Calculated properties

Task: estimate the HSE06-D3(BJ)//r2SCAN+rVV10 result for the reaction N-SiH2Cl* + N → N-SiHCl* + NH (hydrogen abstraction by a radical; following N-H* + SiH2Cl2 → N-SiH2Cl* + HCl; the grafted Si is bonded to one NH of the surface) on β-Si3N4(0001) with respective NH2 and NH surface densities of 6.0 and 6.0 nm⁻² (cell area 1.50 nm²) (remark: not checked against measurements).
Answer: E(TS) − E(adsorbed reactants) 0.49 eV, E(TS) − E(separated reactants) 0.41 eV, reverse barrier height measured from the adsorbed product state 0.34 eV and largest energy rise from any state to any later state along the reaction coordinate, including product desorption 0.49 eV

Task: estimate the LDA on PBEsol geometries result for vanadium atoms randomly occupying iridium lattice sites in Ir (Fm-3m, No. 225) (12.0 defects per 100 lattice sites).
Answer: density of states at the Fermi level 0.85 states/(eV atom)

Q: What does r2SCAN+rVV10 give for a surface Zn atom (bonded to 4 O; 1.2 Å below the adsorbate-free surface's top heavy atom; one of 2 alike) beside the adsorbed product of the step O-H* + In(acac)3 → O-In(acac)2* + Hacac on hydroxyl-covered wurtzite-type ZnO(0001) bearing 5.6 bridge-bonded OH groups per square nanometer (at a coverage of 0.92/nm²) (remark: the slab has an unscreened polarization field; the product may have lower forms)?
A: The shortest Zn–O bond length is 1.98 angstrom and the max. Zn-O bond distance is 2.06 angstrom.

Q: What does r2SCAN give for an In atom (bonded to 4 O; to 5 O without the defect; 2.44 Å from the defect) at an O vacancy (charge +2; the missing O was bonded to 2 In and 1 Ga; nearest metals Ga at 2.4 Å, In at 2.4 Å, In at 2.4 Å, Zn at 3.0 Å and In at 3.6 Å) in amorphous In-Ga-Zn oxide (In:Ga:Zn = 1:2:1) (remark: such values missed their lab check, which had only other elements; a learned potential made the glass)?
A: The QCC C_Q for In-115 is -309 MHz and the electric field gradient asymmetry parameter is 0.25.

Task: estimate the ωB97M-V/SMD//B3LYP-D4 with no outer waters and a literature proton hydration energy result for the acid dissociation [Zn(C2H7O7P2)(H2O)4]⁺ ⇌ [Zn(C2H6O7P2)(H2O)4] + H⁺ in water (ligand, in any protonation state: 1-hydroxyethane-1,1-diphosphonate) (remark: this method missed its lab check; the method's mean absolute error on like measurements is 4.1 log units).
Answer: pK_a at 25 °C -4.5 and standard Gibbs free energy change for the reaction at 25 °C -25.5 kJ mol⁻¹

Task: estimate the B3LYP-D4/C-PCM with 12 explicit outer waters result for aqueous [Ca(C2H4NO2)(OH)(H2O)5] (capped trigonal prismatic, singlet, ligand bound by 1 carboxyl O; ligand, in any protonation state: glycinate).
Answer: average Ca–O bond distance for coordinated carboxy groups 2.463 angstrom, average Ca–OH bond length 2.360 angstrom, mean calcium–oxygen distance for inner-sphere water ligands 2.482 angstrom, hydrogen-bond number NHB (donor: solute, acceptor: outer waters) 8 and count of accepted hydrogen bonds from outer-sphere water 8

Task: estimate the r2SCAN + Boltzmann transport result for Lu2Ni2In (Cmmm) (with the a axis shorter than b) (remark: this method missed its lab check).
Answer: electron mean free path λ along a at 295 K, from the ρλ product and the phonon-limited resistivity 9.48 nm, b-axis electron mean free path at 295 K, ρλ/ρph 8.65 nm, phonon-limited electron mean free path at 295 K along the c axis, calculated as ρλ divided by the phonon-limited resistivity 9.22 nm, electron mean free path along [100], weighted by contribution to the current, at 295 K 10.2 nm, electron mean free path along [010], weighted by contribution to the current, at 295 K 9.09 nm and electron mean free path along [001], weighted by contribution to the current, at 295 K 9.96 nm

Task: estimate the r2SCAN on HSE06 geometries result for the vacancy-Ca pair (v_O–Ca_Zr) in baddeleyite (ZrO2) (charge +1, spin 1/2, on the O site with 3 Zr at a mean 2.09 Å, about C1 symmetry, nucleus: Ca with 6 O at 2.21 to 2.33 Å, part of the defect, 2.27 Å from the atom with the most spin) (remark: this charge is never the stable one; the isotropic part lacks core polarization).
Answer: a_iso for calcium-43 2.46 MHz and anisotropic ⁴³Ca hyperfine constant b (A∥ = a + 2b) -0.64 MHz

Task: estimate the LAK on r2SCAN geometries result for an O atom (bonded to 1 In and 3 Zn; to 4 Zn without the defect; 2.74 Å from the defect) at interstitial H (charge -1; as H on metal; nearest metals Zn at 1.6 Å, In at 2.2 Å, Zn at 2.4 Å, In at 3.1 Å and Zn at 3.1 Å) in amorphous In-Zn-O with In:Zn = 1:2 (remark: such values missed their lab check; a learned potential made the glass; usually not the lowest form at this charge).
Answer: ¹⁷O quadrupolar coupling constant C_Q 3.18 MHz

Task: estimate the r2SCAN+rVV10 result for the band of the bend of OH bonded to two Hf (the 3rd highest in wavenumber of 4 such; one mode per cell) at the reacting site after the step (O)2HfCl2* + H2O → (O)2HfCl(OH)* + HCl (earlier: HfCl4 binds at O-H and loses Cl as HCl, then the grafted group loses Cl as HCl to another O-H) on hydroxylated m-HfO2(-111) surface (OH coverage: 2.3 nm⁻² terminal, 2.3 nm⁻² bridging) (1.3 nm² surface cell) (remark: such values missed their lab check in r2SCAN+rVV10; the product may have lower forms).
Answer: harmonic frequency ω 787 cm⁻¹ and vibrational wavenumber in the harmonic approximation with hydrogen exchanged for deuterium 561 cm⁻¹

Q: What does LAK on r2SCAN geometries give for an O atom (bonded to 4 Zn at 1.89 to 2.12 Å) in amorphous Ga-Zn-O with Ga:Zn = 1:2 (undefected host, quenched structure no. 4) (remark: such values missed their lab check; a learned potential made the glass; the sign means little, as η is near 1)?
A: The ¹⁷O quadrupolar coupling constant C_Q is 2.01 MHz.

Q: What does ωB97M-V//ωB97X-D3(BJ) give for the gas-phase protolysis Si(CH3)3(N(CH3)2) + CH3CH2OH → Si(CH3)2(N(CH3)2)(OCH2CH3) + CH4 (remark: this method missed its lab check on activation energies)?
A: The H(TS) − H(separated reactants) at 298 K on the singlet (S = 0) surface is 171.4 kJ mol⁻¹.

Task: estimate the LDA result for sphalerite-type AlN with As on 8.33% of the anion positions (supercell of Al48N44As4, σij = 0 for all components) (remark: not checked against measurements).
Answer: a-axis lattice parameter 4.437 angstrom

Task: estimate the HSE06 result for Cu2Lu (Imma, No. 74) (remark: not checked against measurements).
Answer: ballistic-limit conductance per cross-sectional area, current crossing the (111) plane 0.729 ×10¹⁵ S/m² and ⟨G/A⟩ in the ballistic limit, averaged over all plane normals 0.656 ×10¹⁵ S/m²

Task: estimate the r2SCAN with semicore states result for an O atom (bonded to 3 In and 1 Zn at 2.10 to 2.20 Å) in amorphous In-Zn-O with In:Zn = 5:1 (undefected host, quenched structure no. 6) (remark: such values missed their lab check; a learned potential made the glass; the sign means little, as η is near 1).
Answer: ¹⁷O quadrupolar coupling constant C_Q -1.20 MHz

Task: estimate the RPBE//rev-vdW-DF2 result for SiH3N(CH3)2(ads) → N(CH3)2(ads) + SiH3(ads) on iPr-dad-precovered Co/Si-terminated CoSi(100) (0.6 iPr-dad per nm²) (1.56 nm² cell, iPr-dad: 1,4-diisopropyl-1,4-diazabutadiene) (remark: only an estimate, as no saddle converged).
Answer: ETS relative to the gas-phase reactant 0.21 eV